DFT results

With r2SCAN+rVV10, we obtain for tetragonal (P42/nmc) Hf0.5Zr0.5O2 with Sr on 3.12% of the cation sites and compensating vacancies on 1.56% of the O sites (clamped to the polar phase's (111) plane at +1% biaxial strain, in its own lowest orientation, one quasi-random Zr16Hf15SrO63 cell) (remark: not checked against measurements; the tetragonal cell is distorted, and is tetragonal only on average) a smallest of the three pseudocubic lattice parameters of 5.092 Å, an intermediate pseudocubic lattice parameter of 5.093 Å and a long-axis lattice parameter of the pseudocubic cell of 5.205 Å.